Simulation summary

HSE06 on r2SCAN geometries predicts that a Ga atom (bonded to 4 O; 2.46 Å from the defect) at interstitial H (charge +1; as a hydroxyl; nearest metals Ga at 2.4 Å, Ga at 2.5 Å, Ga at 2.5 Å, Ga at 2.6 Å and Ga at 3.0 Å) in amorphous Ga2O3 (remark: such values missed their lab check; a learned potential made the glass) has a C_Q (e²qQ/h) of ⁷¹Ga of -7.8 MHz.
ωB97M-V/SMD//B3LYP-D4 gives the reaction in which HO2⁻ in water oxidizes the silicon–silicon bond of the Si model cluster Si(SiH3)F2-SiH3 (2 additional explicit water molecules, 1 M etchant, stepwise oxidation) (remark: this method missed its lab check; the change with temperature is unreliable) a Gibbs free energy barrier at 80 °C (largest rise from the reactants or any preceding minimum) of 30.5 kJ mol⁻¹ and a base-10 logarithm of the per-bond Eyring rate in s⁻¹ at 80 °C and an etchant concentration of 1 mol L⁻¹ of 8.4.
HSE06-D3(BJ)//r2SCAN+rVV10 gives the reaction SiH3* → SiH2* + H* (further dissociation; following SiH3(NiPr2) → SiH3* + NiPr2*; the grafted Si is bonded to one N of the surface) on bare β-Si3N4(0001) (1.50 nm² cell) (remark: not checked against measurements) an activation energy E_a of 0.49 eV and an activation energy of the backward reaction of 0.20 eV.
optB88-vdW//rev-vdW-DF2 predicts that the reaction Rh(EtCp)(chd)* + O* → Rh(chd)* + cyclo[C(CH2CH3)CH(O)CHCHCH]* on Rh(100) (chd: 1,3-cyclohexadiene) (remark: this method puts whole depositions too far uphill) has a reaction energy E_rxn, non-interacting separate adsorbates of -2.09 eV.